Al<sub>3</sub>ScN<sub>4</sub> [Pm-3m, cubic], substitutional carbon on the nitrogen site (next to 6 Al), site fraction 1/16 by PBE → a 4.231 Å, average nearest-neighbor distance at the 6-coordinate dopant site 2.100 Å, lattice volume change on a per-atom basis 0.911 %
CrCoSi<sub>2</sub> [P2<sub>1</sub>, monoclinic], (001) face, 4.5 Å thick film by r2SCAN → magnetic moment per atom 0.83 μ_B/atom
SiGe<sub>3</sub> [Imm2, orthorhombic], (010) face, 13.1 Å thick hydrogen-passivated film by HSE06 → calculated band gap 1.06 eV
diamond cubic Si [Fd-3m], (001) surface, 4.1 Å film, hydrogen-capped by PBEsol → E<sub>surf</sub> with the bulk solid and H<sub>2</sub> molecules as reference states 0.491 J m-2